According to r²SCAN, the point defect As_O in wurtzite ZnO (net spin 0 μB at charge +5 and 1 μB at charge +4, in a metastable form at charge +5) (remark: it has rearranged away from the named sites; one charge is never the lowest (negative U); the same atoms are lower as another defect; an unsure charge correction; one vibration describes it poorly; from an extrapolated curve; such barriers missed their lab check, and real ones can be far lower) has a classical electron trapping barrier from configuration-coordinate potential energy curves, defect charge +5 before capture of 0.08 eV, a ΔE_b for e⁻ capture (Marcus), initial charge state +5 of 0.03 eV, a classical thermal barrier for hole capture from the 1D configuration-coordinate model, starting charge state +4 of 0.97 eV and a Marcus hole-capture barrier, q = +4 of 0.40 eV.
At the HISS level, Li on Ga's site next to a vacancy of O in beta-Ga2O3 (C2/m) (on the Ga site with 6 O neighbours at a mean 2.00 Å and the O site with 3 Ga neighbours at a mean 1.87 Å, net spin 1 μB at charge -1 and 0 μB at charge -2, in a metastable form at charge -1) (remark: one charge is never the lowest (negative U); such barriers missed their lab check, and real ones can be far lower) shows a classical electron trapping barrier from configuration-coordinate potential energy curves, defect charge -1 before capture of 0.04 eV and a ΔE_b for e⁻ capture (Marcus), initial charge state -1 of 0.06 eV.
According to HSE, the (Va_Al–C_N) defect complex in wurtzite AlN (net spin 1 μB at charge +1 and 0 μB at charge 0, in a metastable form at charge +1) (remark: it has rearranged away from the named sites; one charge is never the lowest (negative U); the same atoms are lower as another defect; from an extrapolated curve; such barriers missed their lab check, and real ones can be far lower) has a classical thermal barrier for hole capture from the 1D configuration-coordinate model, starting charge state 0 of 1.03 eV.
At the HSE level, the (C_i–C_i) defect complex in 4H-SiC (P6_3mc, #186) (net spin 1 μB at charge +1 and 0 μB at charge 0) (remark: from an extrapolated curve; such barriers missed their lab check, and real ones can be far lower) shows a classical thermal barrier for hole capture from the 1D configuration-coordinate model, starting charge state 0 of 0.05 eV.